[PET-OMat-S (machine-learned potential)] SnInAu2Sb2 (space group R3m, #160): lowest optical phonon at the zone centre (negative if imaginary) = 29.64 cm⁻¹
[SevenNet-0 (machine-learned potential)] InCsBr3 (space group Imm2, #44): lowest optical phonon at the zone centre (negative if imaginary) = 16.94 cm⁻¹
[HSE12s+SOC] W3MoC4 (space group Amm2): computed band gap = 0.0 eV
[hybrid DFT (HSE06)] WPd2 (space group Immm), +2% biaxial strain in the (001) plane: lowest optical phonon at the zone centre (negative if imaginary) = 106.2 cm⁻¹
[hybrid DFT (HSE06)] Co4Si (space group I4/m), -1.5% uniaxial strain along [001]: density of states within about 0.2 eV of the Fermi level = 0.232 states/eV per atom, spin polarisation near the Fermi level = 16.36 %, largest spin moment on one atom = 1.820 μB, energy relative to the unstrained cell = 0.908 meV/atom, uniaxial stress, positive in tension = -1.623 GPa
[PET-OMat-S (machine-learned potential)] HfTi3C2 (space group Pm): shear modulus (Hill average) = 59.98 GPa, Young's modulus (Hill average) = 156.7 GPa, Poisson's ratio (Hill average) = 0.306, longitudinal speed of sound in a polycrystal = 5.629 km/s, transverse speed of sound in a polycrystal = 2.975 km/s, elastic Debye temperature = 409.5 K
[SG4] Pb3Ge3S2Se2Te2 (space group Cm, #8): volume = 26 Å³/atom
[mBEEF] SnCd3Te4 (space group I-42m, #121): computed smallest direct gap = 1.705 eV
[HISS] Hf3ON (space group R3m): computed band gap = 0.0 eV
[DFT (LDA)] Al4NiSi (space group P4/mmm, #123): formation energy = -0.3 eV/atom
[WC] zirconium germanate (ZrGeO4) (space group Cmmm, #65): computed smallest direct gap = 1.379 eV
[hybrid DFT (HSE06)] GaIn3ScN5 (space group R3m, #160), -2.25% biaxial strain in (0001), no Poisson relaxation: mean distance to the nearest neighbour = 2.044 Å, shortest distance from In to its first shell of neighbours = 2.099 Å, longest distance from In to its first shell of neighbours = 2.148 Å
[mBEEF] Ni2In3 (space group P-3m1), -1.6% uniaxial strain along [11-20]: density of states within about 0.2 eV of the Fermi level = 0.308 states/eV per atom
[hybrid DFT (HSE06)] AlGaBN3 (space group Imm2, #44): computed band gap = 4.2 eV
[PET-MAD-S 1.6 (machine-learned potential)] AlCs2H5 (space group P4/mmm, #123): shear modulus (Hill average) = 12.05 GPa, Young's modulus (Hill average) = 29.33 GPa, elastic constant C11 = 35.79 GPa, elastic constant C12 = 2.21 GPa, elastic constant C13 = 11.12 GPa, elastic constant C33 = 36.22 GPa
[r2SCAN+D3(BJ)] BiSbSeTe2 (space group P2/m, #10), uniaxially strained by +1.5% along [010], zero transverse strain (remark: without LO-TO splitting): highest zone-center phonon = 169 cm-1